DFT results

Crystal; Space group; Functional; Shear modulus μ [GPa]; Young's modulus [GPa]
BaCu2O4; Pnma; DFT (PBEsol); 25; 66
CaMgCo2Si2; P4/nmm; r2SCAN+rVV10; 51; 119
AgCsHfSe2Te; Cmcm; r2SCAN+rVV10; 14; 38
BaGa2Si2Se8; P422; r2SCAN+rVV10; 15; 37
Fe3SiW2; P63/mmc; DFT (r2SCAN); 136; 343
LiAl7V5S16; P1; r2SCAN+rVV10; 45; 113
AsFe2NaO12S2; P-1; r2SCAN+rVV10; 36; 87
Be4CdTe5; I-4m2; r2SCAN+rVV10; 32; 81